First-principles data

compound	system	functional	remark	result
the gas-phase dissociative electron attachment e⁻ + Fe(CO)3(OH2) → Fe(CO)3⁻ + H2O	-	B2GP-PLYP-D3(BJ)//ωB97X-D3(BJ)	not checked against measurements; spin-contaminated; a ground state's spin is unsure	0 K thermochemical threshold energy -1.18 eV
Ge in place of one Ta atom 1.2 Å below the Si-terminated TaSi2(10-12) surface	Ge relaxes off the site	RPBE on rescaled rev-vdW-DF2 geometries	the same calculation in rev-vdW-DF2 missed its lab check on pure metals	formation energy of substitutional Ge on the Ta site (referenced to the elemental solids) 2.01 eV; energy change on moving the impurity to this site from an equivalent site 4.2 Å below the surface -2.29 eV